Simulation summary

When CaTiO3 with the perovskite structure ((111) film clamped to the lattice of SrRuO3, space group Pc, pseudocubic axes a ≤ b ≤ c) is calculated with PBEsol on r²SCAN+rVV10 geometries (remark: not checked against measurements), the a-axis Born effective charge averaged over the O atoms is -3.02 e, the mean Born effective charge Z*bb of O is -3.02 e and the ⟨Z*cc⟩ of O is -2.92 e.
When the Al_Hf–H_i pair in monoclinic HfO2 (charge 0, atom: Al with 6 O at 1.87 to 2.18 Å, part of the defect) is calculated with DFT-r2SCAN, the QTAIM atomic charge of Al in the ground state is 2.52 e.